## Co2NiGa3 (P4/mmm)
PBEsol results
density of states within about 0.4 eV of the Fermi level: 0.550 states/eV per atom

## La4Cu6ZnCdSn8 (I-42m)
r2SCAN results
density of states within about 0.4 eV of the Fermi level: 0.282 states/eV per atom
energy of mixing from La2Cu3ZnSn4 and La2Cu3CdSn4 in the P-4m2 structure: 0.755 meV/atom

## NbMoSn2S8 (Pmm2), Vac(S) (q = 0) defect (next to 1 Nb and 2 Sn), 24-atom supercell
rVV10 results
density of states within about 0.4 eV of the Fermi level: 0.273 states/eV per atom

## VNiGa (I4mm)
r2SCAN results
density of states within about 0.4 eV of the Fermi level: 0.689 states/eV per atom

## Zr10Ga3Bi3 (P-62m), Bi(Zr) (q = 0) defect (next to 3 Bi, 2 Ga and 10 Zr), 32-atom supercell
r2SCAN results
density of states within about 0.4 eV of the Fermi level: 0.636 states/eV per atom

## Mo2SiGe3 (Cm), neutral Mo vacancy (next to 8 Ge and 2 Si), 36-atom cell
HSE12s results
density of states within about 0.4 eV of the Fermi level: 0.121 states/eV per atom

## Ti5Ge3 (Fmmm)
HSE03 results
density of states within about 0.4 eV of the Fermi level: 0.834 states/eV per atom

## ThCr2Si2-type BaRu2As2, Cr(Ru) defect, dopant: Cr, 10%
r2SCAN results
density of states within about 0.4 eV of the Fermi level: 0.409 states/eV per atom
spin polarisation near the Fermi level: -11.77 %
net spin moment of the cell: 3.185 μB
largest spin moment on one atom: 3.140 μB

## PtGaSi (F-43m), Cu(Si) defect, 1/8 substitution
HSE06 results
density of states within about 0.4 eV of the Fermi level: 0.321 states/eV per atom

## MnCoSb (Fm-3m)
r2SCAN results
density of states within about 0.4 eV of the Fermi level: 0.411 states/eV per atom
spin polarisation near the Fermi level: 18.53 %
largest spin moment on one atom: 3.969 μB

## infinite-layer CaCuO2
rev-vdW-DF2+U results
density of states within about 0.4 eV of the Fermi level: 0.173 states/eV per atom

## TiAl3N4 (I4/mmm), Pb(Ti) defect, dopant: Pb, 20%
rev-vdW-DF2 results
density of states within about 0.4 eV of the Fermi level: 0.294 states/eV per atom

## 1T-hafnium ditelluride (P-3m1)
LDA results
remark: doubtful
density of states within about 0.4 eV of the Fermi level: 0.269 states/eV per atom

## MnFe2Pd4Ni5 (P4/mmm)
PBEsol results
density of states within about 0.4 eV of the Fermi level: 0.886 states/eV per atom
spin polarisation near the Fermi level: -38.22 %
shear modulus (Hill average): 92.34 GPa
Young's modulus (Hill average): 241.2 GPa
elastic constant C11: 290.5 GPa
elastic constant C12: 161.1 GPa

## Ti10Al3Sb3 (P-62m), Sn(Sb) defect, 1/6 substitution
SCAN+rVV10 results
density of states within about 0.4 eV of the Fermi level: 0.791 states/eV per atom

## Pt5Pd7 (Cm), Vac(Pd) (q = 0) defect (site 2 of 7), 36-atom supercell
r2SCAN results
density of states within about 0.4 eV of the Fermi level: 1.512 states/eV per atom

## MgScCu2Ga2 (P-3m1)
r2SCAN results
density of states within about 0.4 eV of the Fermi level: 0.401 states/eV per atom

## Cu2ZnSnO4 (Pmm2), Al(Zn) defect, 1/4 substitution
r2SCAN+D3(BJ) results
density of states within about 0.4 eV of the Fermi level: 0.133 states/eV per atom
spin polarisation near the Fermi level: -55.52 %
net spin moment of the cell: 3.003 μB
largest spin moment on one atom: 0.628 μB

## Fe5Ir4 (I4/mmm)
r2SCAN+rVV10 results
remark: not the ground state
density of states within about 0.4 eV of the Fermi level: 0.911 states/eV per atom
spin polarisation near the Fermi level: -5.92 %
largest spin moment on one atom: 3.055 μB

## Zr3NO (R-3)
r2SCAN results
density of states within about 0.4 eV of the Fermi level: 0.414 states/eV per atom

## MgTiZn (P4/nmm), Ca(Mg) defect, 1/8 substitution
HSE12s results
density of states within about 0.4 eV of the Fermi level: 0.537 states/eV per atom

## Hf3ZrTi2N6 (P1), Vac(Ti) (q = 0) defect (site 1 of 2), 36-atom supercell
r2SCAN results
density of states within about 0.4 eV of the Fermi level: 0.286 states/eV per atom

## Ca2Hf3ZrIr4 (C222)
BEEF-vdW results
density of states within about 0.4 eV of the Fermi level: 0.628 states/eV per atom
energy of mixing from CaHf2Ir2 and CaZr2Ir2 in the I4/mmm structure: 0.702 meV/atom

## TaNi5 (F-43m), Fe substituting for Ni (16-fold site), 1 in 20
PBEsol results
density of states within about 0.4 eV of the Fermi level: 0.940 states/eV per atom
spin polarisation near the Fermi level: -19.85 %
net spin moment of the cell: 3.603 μB
largest spin moment on one atom: 2.628 μB

## Ti5Ni7 (P-3m1)
r2SCAN results
density of states within about 0.4 eV of the Fermi level: 1.178 states/eV per atom

## Ti2WMoC3 (P1), Cr(Ti) defect (site 2 of 2), 1/8 substitution
r2SCAN+rVV10 results
density of states within about 0.4 eV of the Fermi level: 0.366 states/eV per atom

## Mo9NiSi6 (C2)
PBEsol results
density of states within about 0.4 eV of the Fermi level: 0.618 states/eV per atom

## Mg2NiAg (Fm-3m)
mBEEF results
density of states within about 0.4 eV of the Fermi level: 0.409 states/eV per atom

## Mg3Ni4P4 (C2/m), Vac(Mg) (q = 0) defect (6-fold site), 33-atom supercell
HSE06 results
density of states within about 0.4 eV of the Fermi level: 0.292 states/eV per atom

## TiO (P-62m), Ce substituting for Ti (6-fold site), 5.56% Ce
MGGAC results
remark: doubtful: the average over energy may be far from the value at the Fermi level itself, and can even change the other way
density of states within about 0.4 eV of the Fermi level: 0.253 states/eV per atom

## Ni3Si4 (P-1), neutral Ni vacancy (8-fold site), 35-atom cell
PBEsol results
density of states within about 0.4 eV of the Fermi level: 0.332 states/eV per atom

## Zr3W3Al2C4 (P3m1)
PBEsol results
density of states within about 0.4 eV of the Fermi level: 0.421 states/eV per atom